- ThSi2 (P6/mmm), neutral Th vacancy, 24-atom cell, Si-rich: TM (remark: doubtful: it includes the strain energy of another functional's geometry) defect formation energy 2.58 eV
- Pb7S3SeTe3 (Cm), neutral Pb-on-S antisite (site 3 of 3), 42-atom cell: LDA (remark: doubtful: the moment doesn't fit the electron count, so bands are partly filled on this k-mesh) net spin moment of the cell 0.850 μB, largest spin moment on one atom 0.200 μB
- α-zirconium diiodide, freestanding sheet, 2-layer-thick film: r²SCAN electron affinity 3.75 eV
- V5Ru2 (C2/m), (100) facet, 9.3-Å-thick slab: r²SCAN work function 3.99 eV
- YCu4Ga (Cmmm), Ga-site Zn, substituted fraction x = 1/6: BLYP density of states within about 0.4 eV of the Fermi level 0.482 states/eV per atom
- Mn3SnN (Pm-3m), N-site S, substituted fraction x = 1/7: LDA (remark: doubtful: it includes the strain energy of another functional's geometry) substitution energy 2.59 eV
- MgVO3 (Cmcm): B3PW91 calculated widest gap near the Fermi level 4.082 eV, calculated gap between filled and empty levels 4.082 eV, largest spin moment on one atom 1.012 μB
- Ga2AlP2As (P1), neutral P vacancy (site 4 of 4), 24-atom cell, from the pure elements: r²SCAN defect formation energy 3.67 eV
- NbMoSe3Te (Pmn2_1), freestanding sheet, 2-layer-thick film: HSE06+D3(BJ) (remark: doubtful) work function 5.70 eV
- La4Pt3Ag (Pmm2), Au substituting for Ag, 1 in 4: r²SCAN substitution energy -1.29 eV
- MnFe3Ni2 (C2/m), (001) surface, 10.4 Å film: PBEsol (remark: doubtful) surface energy 3.00 J/m²
- Y7Ni2TeSe (Imm2): PBEsol energy of formation -0.77 eV per atom